DFT results

Calculations on a surface N atom (bonded to 2 H and Hf, and to Hf of the adsorbate; donating an H bond to O; 0.6 Å above the adsorbate-free surface's top heavy atom) beside reacted Hf(NMe2)4 (turned into C8H25HfN4 (with H from the slab, on N and O)) on aminated monoclinic HfO$_{2}$(001) slab with 3.8 NH$_{2}$ and 3.8 OH per nm², both in bridge sites (surface concentration Γ = 0.95 nm⁻²) with PBEsol ΔSCF on r2SCAN+rVV10 geometries (remark: its lab check passed, but had no case like this; the surface is metastable, as it has a lower form; other products may be lower) yield a N 1s core-level binding energy (CLBE, from the surface's pre-adsorption vacuum level, aligned to one measured peak) of 402.09 eV.
With PBEsol ΔSCF on r2SCAN+rVV10 geometries, we obtain for an N atom (in C6H6N; bonded to H and C, and to Si of the surface) of reacted aniline (split into C6H6N (on Si) and H (on N)) on bare β-Si3N4(10-10) (coverage 0.76 per nm²) (remark: its lab check passed, but had no case like this; other products may be lower) a N 1s core-level binding energy (CLBE, from the surface's pre-adsorption vacuum level, aligned to one measured peak) of 405.08 eV and a N 1s BE shift from the substrate signal of 1.42 eV.
With r2SCAN ΔSCF on r2SCAN+rVV10 geometries, we obtain for an N atom (in C5H12CuNO; bonded to 3 C and Cu) of the adsorbed product of the step Si-H* + Cu(dmap)2 → Si-Cu(dmap)* + Hdmap (dmap = 1-dimethylamino-2-propoxo) on H/Si(100)-(2×1) (1 ML, one H per dimer atom) (surface concentration Γ = 0.85 nm⁻²) (remark: its lab check passed, but had no case like this; the product may have lower forms) a N 1s core-level binding energy (CLBE, from the surface's pre-adsorption vacuum level, aligned to one measured peak) of 404.68 eV.
With HSE06 ΔSCF on r2SCAN+rVV10 geometries, we obtain for an N atom (bonded to 3 H, and to Zn of the surface; donating 2 H bonds to O) of intact adsorbed NH3 on hydroxylated wurtzite ZnO(0001) (5.6 bridging OH/nm²) (surface concentration Γ = 0.92 nm⁻²) (remark: the slab has an unscreened polarization field; the slab's own field lowers the top's lines by roughly 0.2 eV against the substrate's; a bond of the surface opens) a N 1s core-level binding energy (CLBE, from the surface's pre-adsorption vacuum level, aligned to one measured peak) of 402.72 eV.
With RPBE ΔSCF on r2SCAN+rVV10 geometries, we obtain for an N atom (bonded to 2 C and Mo, and to Cu of the surface; one of 2 alike) of intact adsorbed Mo(NtBu)2(NMe2)2 on pristine copper (111) substrate (surface concentration Γ = 0.67 nm⁻²) (remark: its lab check passed, but had no case like this) an E$_{B}$(N 1s) (E$_{F}$ = 0, calibrated to one experimental line) of 398.63 eV.
Calculations on an N atom (in a molecule with no bond to the surface; bonded to C and W; one of 2 alike) of intact adsorbed W(NtBu)2(NMe2)2 on (101)-oriented α-cristobalite SiO$_{2}$ with surface concentrations of 2.4 × 10¹⁴ OSi(CH3)3/cm² and 2.4 × 10¹⁴ OH/cm² (surface concentration Γ = 0.61 nm⁻²) with HSE06 ΔSCF on r2SCAN+rVV10 geometries (remark: its lab check passed, but had no case like this; one of several forms of this termination) yield a N 1s core-level binding energy (CLBE, from the surface's pre-adsorption vacuum level, aligned to one measured peak) of 401.38 eV.
Calculations on an N atom (bonded to 2 C and Hf; one of 2 alike) of intact adsorbed HfCp(NMe2)3 on anatase TiO$_{2}$(001) hydroxylated to 4.7 terminal OH groups/nm² (surface concentration Γ = 0.78 nm⁻²) with r2SCAN ΔSCF on r2SCAN+rVV10 geometries (remark: its lab check passed, but had no case like this; the real surface's full reconstruction is left out; at best metastable, as a reacted form is lower) yield a N 1s core-level binding energy (CLBE, from the surface's pre-adsorption vacuum level, aligned to one measured peak) of 402.94 eV.
With r2SCAN ΔSCF on r2SCAN+rVV10 geometries, we obtain for an N atom (in C4H12N2Zr; bonded to 2 C and Zr; one of 2 alike) of the adsorbed product of the step O-H* + O-Zr(NMe2)3* → (O)2Zr(NMe2)2* + HNMe2 (earlier: Zr(NMe2)4 binds at O-H and loses NMe2 as HNMe2) on hydroxylated hexagonal La2O3(0001), with 10.0 OH per nm² (coverage 0.83 per nm²) (remark: its lab check passed, but had no case like this; one of several forms of this termination; the surface is metastable, as it has a lower form; the product may have lower forms; a little less sure, as it converged slowly) a N 1s core-level binding energy (CLBE, from the surface's pre-adsorption vacuum level, aligned to one measured peak) of 400.90 eV.
With r2SCAN ΔSCF on r2SCAN+rVV10 geometries, we obtain for an N atom (in C16H41N4Ta; bonded to C and Ta) of reacted Ta(NtBu)(NEt2)3 (turned into C16H41N4Ta (with H2 from the slab, on O)) on Al$_{2}$O$_{3}$ (amorphous, 7.2 surface OH per nm²) (surface concentration Γ = 0.45 nm⁻²) (remark: its lab check passed, but had no case like this; one small patch, and a learned potential made the glass; the surface is metastable, as it has a lower form; other products may be lower) a N 1s core-level binding energy (CLBE, from the surface's pre-adsorption vacuum level, aligned to one measured peak) of 401.55 eV.
With r2SCAN ΔSCF on r2SCAN+rVV10 geometries, we obtain for an N atom (in NH2; bonded to 2 H, and to In of the surface) of the adsorbed product of the step NH3 → NH2* + H* (NH3 dissociates at a bond to H) on pristine InAs(110) (surface concentration Γ = 0.64 nm⁻²) (remark: its lab check passed, but had no case like this; the product may have lower forms) a N 1s core-level binding energy (CLBE, from the surface's pre-adsorption vacuum level, aligned to one measured peak) of 401.43 eV.
With r2SCAN ΔSCF on HSE06 geometries, we obtain for an added N atom (bonded to 3 Al at 1.82 to 2.00 Å and 1 In at 2.16 Å; 2.6 Å into the amorphous Al2O3 from the interface) at an O vacancy with added N (charge -1; 2.6 Å into the amorphous Al2O3 from the interface) in a stack of a-Al$_{2}$O$_{3}$/a-InGaZnO$_{4}$ stack (remark: atoms' shifts narrowly missed their lab check; one small model of the interface; includes a wider rearrangement of the stack) a core-level N 1s binding energy (on a scale that puts the mean O 1s line of the amorphous Al2O3 at 531 eV, calibrated to one measured line of each element) of 396.13 eV.
With r2SCAN ΔSCF on r2SCAN+rVV10 geometries, we obtain for an N atom (in NH2; bonded to 2 H, and to 2 In of the surface) of the adsorbed product of the step OH* + NH3 → NH2* + H2O on hydroxylated bixbyite In$_{2}$O$_{3}$(111) substrate with 3.4 × 10¹⁴ bridging OH groups/cm² (surface concentration Γ = 0.56 nm⁻²) (remark: the product may have lower forms) a N 1s core-level binding energy (CLBE, from the surface's pre-adsorption vacuum level, aligned to one measured peak) of 402.32 eV.
Calculations on an N atom (bonded to 4 Ti at 2.05 to 2.10 Å and 1 La at 2.52 Å; bonded to the added La; in the electrode's outer plane) at La on Ti's site (1.0 Å outside the electrode's outer plane) in a stack of metal-insulator-metal stack of monoclinic (010) HfO$_{2}$ with (001) TiN electrodes with r2SCAN ΔSCF (remark: atoms' shifts narrowly missed their lab check; one small model of the interface; the stack has a lower, rebuilt form; includes a wider rearrangement of the stack) yield a N 1s core-electron binding energy (CEBE) from the Fermi level, with one-line calibration to experiment of 396.38 eV and a N 1s core-level shift relative to the mean binding energy inside the defect-free electrode of -0.65 eV.
With PBEsol ΔSCF on HSE06 geometries, we obtain for an N atom (bonded to 1 H at 1.03 Å and 3 Si at 1.87 to 1.96 Å; bonded to the added H; 0.9 Å into the 4H-SiC from the interface at the C face (000-1) of 4H-SiC) at interstitial H (charge +1; 0.1 Å into the amorphous SiO2 from the interface at the C face (000-1) of 4H-SiC) in a stack of nitrided SiO$_{2}$/4H-SiC (polar faces) (remark: atoms' shifts narrowly missed their lab check; one small model of the interface) a binding-energy separation between the N 1s core level and the 4H-SiC VBM (calibrated with one measured line) of 399.45 eV.
Calculations on a surface N atom (bonded to 2 Ta, and to Si of the adsorbate; 0.9 Å above the adsorbate-free surface's top heavy atom) beside reacted SiH3 (split into SiH (on N and Ta) and 2 × H (on Ta)) on clean c-TaN(100) with a distorted structure (surface concentration Γ = 0.65 nm⁻²) with RPBE ΔSCF on r2SCAN+rVV10 geometries (remark: its lab check passed, but had no case like this; the thin slab distorts; the surface is metastable, as it has a lower form; the slab is probably too thin, so it may be 0.4 eV off; other products may be lower) yield an E$_{B}$(N 1s) (E$_{F}$ = 0, calibrated to one experimental line) of 396.53 eV and a N 1s BE shift from the substrate signal of -1.92 eV.
Calculations on an added N atom (bonded to 1 Ti at 1.77 Å and 2 Al at 1.83 to 1.92 Å; 1.9 Å into the amorphous Al2O3 from the electrode's outer plane) at N on O's site (1.9 Å into the amorphous Al2O3 from the electrode's outer plane) in a stack of TiN(001)/a-Al$_{2}$O$_{3}$/TiN(001) stack with 5.2 extra O atoms per nm² with PBEsol ΔSCF on r2SCAN geometries (remark: atoms' shifts narrowly missed their lab check; one small model of the interface; the stack has a lower, rebuilt form) yield a N 1s core-electron binding energy (CEBE) from the Fermi level, with one-line calibration to experiment of 395.48 eV, a N 1s core-level shift relative to the mean binding energy inside the defect-free electrode of -2.02 eV, a N 1s ΔBE (initial-state part, ref. mean BE inside the electrode without the defect) of -2.45 eV and a contribution of final-state effects to the nitrogen 1s XPS shift from the mean peak position inside the electrode of the defect-free system of 0.43 eV.